[RPBE//rev-vdW-DF2] reaction Ir(CH3C(O)CHC(CH2)O)(acac)2* → Ir(acac)2* + CH3C(O)CHC(CH2)O* on Si-terminated IrSi(011) (axes b < a < c), acac: acetylacetonate (remark: this method puts whole depositions too far uphill): reaction energy (each species adsorbed separately) = -2.66 eV
[r2SCAN+rVV10] Mo(110) with 8.0×10¹⁴ F/cm² on its terrace, etch step *MoF4 + *F → MoF5(g) (the Mo is an adatom, and takes F from the terrace), 1.12 nm² supercell (remark: not checked against measurements; the product is barely a minimum): reaction energy (to the adsorbed products, before desorption) = 0.65 eV
[rev-vdW-DF2] ligand-dissociation step Ru(CH3C(O)CHC(CH2)O)* ⟶ Ru* + CH3C(O)CHC(CH2)O* at the Ru(0001) surface (remark: this method puts whole depositions too far uphill): reaction energy (each species adsorbed separately) = -0.05 eV
[rev-vdW-DF2//r2SCAN+rVV10] bare W(110), reaction CHO2* → CHO* + O* at a full inhibitor layer of HCOOH (bound by HCOOH → CHO2* + ½ H2; 7.4 per nm²), 1.48 nm² cell (remark: r2SCAN+rVV10 missed its lab check on layers' densities and losses; the products may lie far above their lowest places): reaction energy (to the adsorbed products) = 1.58 eV
[RPBE//rev-vdW-DF2] cyclo[CH(SiI3)CHCHCHCH](ads) → C5H5(ads) + SiI3(ads) over Si-terminated CoSi2 (111) (remark: not checked against measurements): reaction energy (each species adsorbed separately) = -0.62 eV
[RPBE//rev-vdW-DF2] the reaction CH3CH2C(O)CHCHC* + O* → CH3CHC(O)CHCHC* + OH* on Rh(211) (remark: not checked against measurements): reaction energy (each species adsorbed separately) = -0.16 eV
[r2SCAN+rVV10] amorphous HfO2 with 6.7 OH per 100 Å² of surface, reaction BuCCH → C6H9* + H* (by C-H scission; BuCCH = 1-hexyne), surface cell area 1.19 nm² (remark: not checked against measurements; one patch of a glass that a learned potential made): reaction energy (from the separated reactants to the adsorbed products) = -0.33 eV
[r2SCAN+rVV10] bare α-Al2O3(0001), etch step (*Br)2(*O)3AlBr → the surface without it + AlBr3(g) (AlBr3 leaving; once the site has reacted with 3 HBr), 1.37 nm² cell (remark: not checked against measurements; other bonds change too): reaction energy (to the separated products) = 5.86 eV
[rev-vdW-DF2//r2SCAN+rVV10] α-cristobalite SiO2(101) with a single-silanol surface concentration of 4.9 × 10¹⁴ cm⁻², reaction O-AlEt2* + H → O-AlEt(CH2CH2)* + H2 (hydrogen abstraction by a radical; following O-H* + AlEt3 → O-AlEt2* + C2H6; the grafted Al is bonded to one O and one OH of the surface), cell area 1.63 nm² (remark: not checked against measurements): reaction energy (from the separated reactants to the separated products) = -0.44 eV, reaction energy (from the separated reactants to the adsorbed products, before desorption) = -0.48 eV, desorption energy of the gaseous product = 0.05 eV
[rev-vdW-DF2] reaction Al(dmap)Cl* → AlCl* + dmap* on Al/Ni-terminated NiAl(110), dmap: 1-dimethylamino-2-propoxide (remark: this method puts whole depositions too far uphill): reaction energy (each species adsorbed separately) = 1.05 eV
[r2SCAN+rVV10//rev-vdW-DF2] dissociation of adsorbed CH3CC(O)CCHCHC into adsorbed CH2CC(O)CCHCHC and H on Ir(111) (remark: not checked against measurements): reaction energy (each species adsorbed separately) = -0.21 eV
[r2SCAN+rVV10//rev-vdW-DF2] the reaction PF* → F* + P* on Al/Co-terminated CoAl(110) (remark: not checked against measurements; the slab's lower magnetic state isn't used): reaction energy (each species adsorbed separately) = -0.43 eV
[r2SCAN+rVV10] hydroxylated monoclinic ZrO2(-111), with 4.5 bridging OH per nm², reaction O-H* + HfCp(OMe)3 → O-Hf(C5H5)(OMe)2* + MeOH (HfCp(OMe)3 = (cyclopentadienyl)trimethoxohafnium), 1.33 nm² cell (remark: not checked against measurements): reaction energy (from the separated reactants to the adsorbed products) = -3.12 eV, reaction energy (from the separated reactants to the separated products) = -2.56 eV, desorption energy of the gaseous product = 0.56 eV
[optB88-vdW//rev-vdW-DF2] surface step AlH(CH3)2I* + Cu* ⟶ AlH(CH3)I* + Cu(CH3)* on θ-CuAl2(001) terminated by Al (remark: this method puts whole depositions too far uphill; the surface itself rearranges): reaction energy (each species adsorbed separately) = 0.09 eV
[RPBE//rev-vdW-DF2] dissociation of adsorbed CH2NH2 into adsorbed CH2NH and an adsorbed H atom on Ni-terminated δ-Ni2Si(100) (axes b < a < c) (remark: not checked against measurements): reaction energy (each species adsorbed separately) = 0.23 eV
[r2SCAN+rVV10] hydroxylated bixbyite In2O3(111), with 3.4 bridging OH per nm², etch step HCl(g) → Cl (on 1 In) + H (on 1 O) (HCl splitting its H-Cl bond, starting over In and O), cell area 1.78 nm² (remark: not checked against measurements): reaction energy (from the separated reactants to the product) = -1.97 eV
[ωB97M-V//r2SCAN+rVV10 with a CCSD(T) cluster correction] β-Si3N4(0001) surface with 6.0 NH2/nm² and 6.0 NH/nm², reaction N-H* + Si(nPr)Cl3 → N-Si(nPr)Cl2* + HCl (first ligand exchange), 1.50 nm² supercell (remark: not checked against measurements; other bonds change too): reaction energy (from the separated reactants to the separated products) = -0.29 eV, reaction energy (from the separated reactants to the adsorbed products, before desorption) = -1.15 eV, desorption energy of the gaseous product = 0.86 eV
[PBE0-D3(BJ) on r2SCAN+rVV10 geometries] a-Si4O5N2, reaction Si-O + H2O → Si-OH + H-O of one molecule with one Si-O bond, lowest value found among bonds of this type (remark: the same calculation in r2SCAN+rVV10 missed its lab check on reaction energies; a learned potential made the glass): reaction energy (from the free gas and the empty glass, negative if favourable) = -1.16 eV
[RPBE//rev-vdW-DF2] (CH3)3CNH(a) → (CH3)3CN(a) + H(a) on the Si-terminated (110) face of Mo5Si3 (remark: not checked against measurements): reaction energy (each species adsorbed separately) = -0.08 eV
[optB88-vdW//r2SCAN+rVV10] clean (0001) facet of Co, reaction TiCl4 → TiCl3* + Cl*, surface cell area 0.84 nm² (remark: not checked against measurements): reaction energy (from the separated reactants to the adsorbed products) = -2.34 eV
[r2SCAN+rVV10//rev-vdW-DF2] *SiCl4 → *SiCl3 + *Cl on the Co/Si-terminated CoSi(100) facet (remark: not checked against measurements; the slab's lower magnetic state isn't used): reaction energy (each species adsorbed separately) = -1.22 eV
[rev-vdW-DF2] the reaction TiCl2* + H* → TiCl* + HCl* on Si-terminated C54-TiSi2(111) (remark: this method puts whole depositions too far uphill): reaction energy (each species adsorbed separately) = 1.22 eV
[rev-vdW-DF2] dissociation of adsorbed CHOH into adsorbed COH and H on Cu(111) (remark: not checked against measurements): reaction energy (each species adsorbed separately) = 0.13 eV
[RPBE//r2SCAN+rVV10] Cl-terminated Si(111) with one Cl per top-layer Si atom, etch step (*Si)2SiCl2 → the surface without it + SiCl2(g) (SiCl2 leaving; once the site has reacted with 1 Cl2), 1.15 nm² supercell (remark: r2SCAN+rVV10 missed its lab check on desorption; an adsorbed atom starts beneath the surface; includes the strain of a crowded layer): reaction energy (to the separated products) = -1.41 eV